Calculated properties

| Formula | Space group | Functional | Excess enthalpy over a mechanical mixture of F-43m MgSe and F-43m CdSe [meV per atom] |
|---|---|---|---|
| Mg3CdSe4 | P-43m | PET-MAD-S 1.6 (machine-learned potential) | 0.516 |
| tetragonal ordered Mg$_{0.5}$Cd$_{0.5}$Se | P-4m2, tetragonal | PET-MAD-S 1.6 (machine-learned potential) | 1.741 |